[PBEsol] molybdenum in #229, step edge parallel to [010] between (100) terraces, stepped (901) face without reconstruction, monolayer steps, 14.1 Å terrace width, 8-coordinate Mo atom counting bonds up to 3.25 Å: z − z_bulk (z along the outward normal of the vicinal surface) = -0.21 angstrom, average relative bond-length change Δd/d_bulk = -3.3 %, occupied d-band center relative to the Fermi level = -2.08 eV
[r2SCAN] zirconium diboride (0001) surface in #191, AlB2 prototype, asymmetric 17.8 Å slab optimized with 1×1 periodicity, cut across a 1.78 Å interplanar gap to end in Zr on one side and B on the other, top Zr site on the Zr side (remark: r2SCAN probably overstates the clean faces' magnetism): outward displacement from the ideal bulk position = -0.07 angstrom, lateral displacement relative to the bulk-terminated position = 0.00 angstrom, Bader charge = 0.93 e, closest Zr-B contact = 2.49 angstrom, on-site magnetic moment m = 0.36 μB
[r2SCAN] ruthenium (11-20) surface in #194, slab t = 16.2 Å, (1×1) relaxed, layer spacing at cut d = 1.35 Å, Ru site 1.25 Å below top atom (remark: r2SCAN probably overstates the clean faces' magnetism): outward displacement from the ideal bulk position = 0.00 angstrom, lateral displacement relative to the bulk-terminated position = 0.03 angstrom, Bader charge = -0.02 e, nearest-neighbour Ru-Ru distance = 2.603 angstrom, on-site magnetic moment m = 0.02 μB
[PBEsol] aluminum in #225, step edge parallel to [011] between (100) terraces, stepped (3 -1 1) face without reconstruction, monolayer steps, 4.3 Å terrace width, 7-coordinate Al atom counting bonds up to 3.41 Å: z − z_bulk (z along the outward normal of the vicinal surface) = -0.09 angstrom, average relative bond-length change Δd/d_bulk = -1.3 %
[PBEsol] silver in #225, step edge parallel to [1-10] between (110) terraces, mean for Ag atoms coordinated by 7 atoms within 3.44 Å, non-reconstructed (7 7 -1) vicinal with single-height steps separating terraces of width 14.2 Å: z − z_bulk (z along the outward normal of the vicinal surface) = -0.11 angstrom, average relative bond-length change Δd/d_bulk = -1.7 %, occupied d-band center relative to the Fermi level = -4.06 eV
[PBEsol] tantalum in #229, step edge parallel to [1-10] between (110) terraces, stepped (7 7 -2) face without reconstruction, monolayer steps, 11.5 Å terrace width, 11-coordinate Ta atom counting bonds up to 3.41 Å: z − z_bulk (z along the outward normal of the vicinal surface) = -0.01 angstrom, average relative bond-length change Δd/d_bulk = -0.6 %, occupied d-band center relative to the Fermi level = -1.59 eV
[PBEsol] titanium nitride in #225, close-packed B-type step (triangular microfacet) on the N-terminated (111) surface, unreconstructed single-layer step, vicinal (331) surface, terrace width 6.0 Å, most stable edge termination in PBEsol at mid-range chemical potentials, lowest-coordinated atom 3-fold N, deficit of 0.67 N atoms per period relative to bulk plus terraces, for the 4-fold coordinated N atom (cutoff 2.53 Å): z − z_bulk (z along the outward normal of the vicinal surface) = -0.08 angstrom, average relative bond-length change Δd/d_bulk = -3.4 %
[PBEsol] cobalt disilicide, B-steps, running along a close-packed direction with triangular microfacets, on the (111) surface, fluorite structure, unreconstructed, terrace ending in a whole Si-Co-Si layer, one layer high, from the vicinal (110) surface with terraces 4.3 Å wide, lowest-energy edge termination in PBEsol at midway chemical potentials, whose least coordinated atom is Co with 6 neighbours, stoichiometric, mean over the Si atoms with 7 neighbours within 2.76 Å: z − z_bulk (z along the outward normal of the vicinal surface) = -0.05 angstrom, average relative bond-length change Δd/d_bulk = -0.8 %
[PBEsol] ruthenium aluminide in #221, step (edge ∥ [011]) on the (100) surface (Al termination), unreconstructed, stoichiometric single-layer step, from vicinal (6 -1 1) with terrace width 12.6 Å, most stable edge termination in PBEsol at midpoint chemical potentials, its lowest-coordinated atom being 6-fold coordinated Al, for the 6-fold coordinated Al atom (3.09 Å cutoff): z − z_bulk (z along the outward normal of the vicinal surface) = -0.29 angstrom, average relative bond-length change Δd/d_bulk = -1.5 %
[r2SCAN] AuAl2 in Fm-3m, (100) surface, fluorite-type structure, 18.0 Å slab, relaxed in the 1×1 cell, cut between atomic planes 1.50 Å apart, with Al outermost on one side and Au on the other, on the side cut with Au outermost, for the Al atom 1.31 Å below the outermost atom: outward displacement from the ideal bulk position = -0.01 angstrom, lateral displacement relative to the bulk-terminated position = 0.00 angstrom, Bader charge = 1.81 e, closest Al-Au contact = 2.494 angstrom
[r2SCAN] copper (211) surface in #225, slab t = 15.3 Å, (1×1) relaxed, layer spacing at cut d = 0.73 Å, Cu site 0.63 Å below top atom: outward displacement from the ideal bulk position = -0.03 angstrom, lateral displacement relative to the bulk-terminated position = 0.01 angstrom, Bader charge = -0.01 e, nearest-neighbour Cu-Cu distance = 2.47 angstrom
[r2SCAN] HfO2 in P21/c, (001) surface, baddeleyite structure, axes a < b < c, β = 100°, 15.6 Å slab, relaxed in the 1×1 cell, cut between atomic planes 0.21 Å apart, with O outermost on both sides, for the O atom 1.64 Å below the outermost atom: outward displacement from the ideal bulk position = -0.09 angstrom, lateral displacement relative to the bulk-terminated position = 0.24 angstrom, Bader charge = -1.27 e, closest O-Hf contact = 1.946 angstrom
[PBEsol] nickel disilicide, close-packed A-step edge (square microfacet) on the (111) face, structure: fluorite (C1), reconstruction: none, terrace termination: full Si-Ni-Si layer, step height: one layer, vicinal surface: (113), terrace width: 5.5 Å, edge termination: third lowest in PBEsol energy at mid-range μ, least coordinated atom: Ni (CN 4), Si deficiency relative to bulk and terraces: 1 per period, reported site: Ni (CN 4, cutoff 2.80 Å): z − z_bulk (z along the outward normal of the vicinal surface) = -0.24 angstrom, average relative bond-length change Δd/d_bulk = -4.9 %, occupied d-band center relative to the Fermi level = -2.33 eV
[r2SCAN] titanium aluminide (001) surface in #123, L10 structure, 16.2 Å slab, relaxed in the 1×1 cell, cut between atomic planes 2.03 Å apart, with Ti outermost on one side and Al on the other, on the side cut with Ti outermost, for the outermost Ti atom (remark: r2SCAN probably overstates the clean faces' magnetism): outward displacement from the ideal bulk position = -0.07 angstrom, lateral displacement relative to the bulk-terminated position = 0.00 angstrom, Bader charge = 0.43 e, closest Ti-Al contact = 2.795 angstrom, on-site magnetic moment m = 0.86 μB
[r2SCAN] tungsten disilicide (001) surface in #139, C11b structure, 15.6 Å slab, Si-terminated on both sides, cleaved at the 1.32 Å interlayer spacing, relaxed in a 1×1 cell, W atom 1.25 Å below the topmost atom: outward displacement from the ideal bulk position = -0.03 angstrom, lateral displacement relative to the bulk-terminated position = 0.00 angstrom, Bader charge = 0.04 e, closest W-Si contact = 2.558 angstrom
[r2SCAN] NaCl in Fm-3m, (210) surface, 16.3 Å slab, relaxed in the 1×1 cell, cut between atomic planes 1.25 Å apart, with Na and Cl outermost on both sides, for the outermost Cl atom: outward displacement from the ideal bulk position = 0.05 angstrom, lateral displacement relative to the bulk-terminated position = 0.11 angstrom, Bader charge = -0.89 e, closest Cl-Na contact = 2.697 angstrom
[r2SCAN] NiAl in Pm-3m, (100) surface, 17.2 Å slab, relaxed in the 1×1 cell, cut between atomic planes 1.43 Å apart, with Ni outermost on one side and Al on the other, on the side cut with Al outermost, for the Ni atom 1.31 Å below the outermost atom (remark: r2SCAN probably overstates the clean faces' magnetism): outward displacement from the ideal bulk position = 0.06 angstrom, lateral displacement relative to the bulk-terminated position = 0.00 angstrom, Bader charge = -2.16 e, closest Ni-Al contact = 2.412 angstrom
[PBEsol] iridium in #225, close-packed A-step edge (square microfacet) on the (111) face, stepped (223) face without reconstruction, monolayer steps, 11.0 Å terrace width, 10-coordinate Ir atom counting bonds up to 3.25 Å: z − z_bulk (z along the outward normal of the vicinal surface) = 0.05 angstrom, average relative bond-length change Δd/d_bulk = 0.0 %, occupied d-band center relative to the Fermi level = -3.29 eV
[PBEsol] molybdenum disilicide, step edge parallel to [3-31] between (110) terraces, C11b structure, unreconstructed, one layer high, from the vicinal (5 4 -3) surface with terraces 10.2 Å wide, mean over the Mo atoms with 8 neighbours within 3.13 Å: z − z_bulk (z along the outward normal of the vicinal surface) = -0.10 angstrom, average relative bond-length change Δd/d_bulk = -1.2 %, occupied d-band center relative to the Fermi level = -2.39 eV
[r2SCAN] titanium carbide (311) surface in #225, C termination, Ti site 1.66 Å deeper than the outermost atom, 15.7 Å slab with Ti-terminated back face, cleaved at a 0.65 Å interplanar gap, geometry optimized with 1×1 periodicity (remark: may depend on the slab's thickness; r2SCAN probably overstates the clean faces' magnetism): outward displacement from the ideal bulk position = -0.07 angstrom, lateral displacement relative to the bulk-terminated position = 0.00 angstrom, Bader charge = 1.67 e, closest Ti-C contact = 2.081 angstrom, on-site magnetic moment m = 0.00 μB
[r2SCAN] niobium carbide (211) surface in #225, 15.6 Å slab, relaxed in the 1×1 cell, a cut that shares one atomic plane's atoms between the two sides, with C outermost on one side and Nb on the other, on the side cut with C outermost, for the C atom 1.29 Å below the outermost atom (remark: may depend on the slab's thickness; r2SCAN probably overstates the clean faces' magnetism): outward displacement from the ideal bulk position = 0.18 angstrom, lateral displacement relative to the bulk-terminated position = 0.17 angstrom, Bader charge = -1.68 e, closest C-Nb contact = 2.135 angstrom
[r2SCAN] MgO in Fm-3m, (211) surface, 15.4 Å slab, relaxed in the 1×1 cell, cut between atomic planes 0.86 Å apart, with Mg and O outermost on both sides, for the O atom 0.42 Å below the outermost atom: outward displacement from the ideal bulk position = -0.06 angstrom, lateral displacement relative to the bulk-terminated position = 0.06 angstrom, Bader charge = -1.62 e, closest O-Mg contact = 1.876 angstrom
[r2SCAN] silica (0001) surface in #152, α-quartz structure, 16.2 Å slab, relaxed in the 1×1 cell, cut between atomic planes 0.54 Å apart, with O outermost on both sides, for the outermost O atom (remark: may depend on the slab's thickness; the slab may have begun to change phase, so it may depend on the thickness): outward displacement from the ideal bulk position = -0.98 angstrom, lateral displacement relative to the bulk-terminated position = 1.29 angstrom, Bader charge = -1.62 e, closest O-Si contact = 1.612 angstrom
[r2SCAN] IrAl (100) surface in #221, 17.9 Å slab cleaved between layers 1.50 Å apart to expose Al and Ir on opposite faces, positions optimized in the 1×1 cell, uppermost aluminum atom of the aluminum face: outward displacement from the ideal bulk position = 0.10 angstrom, lateral displacement relative to the bulk-terminated position = 0.00 angstrom, Bader charge = 1.47 e, closest Al-Ir contact = 2.593 angstrom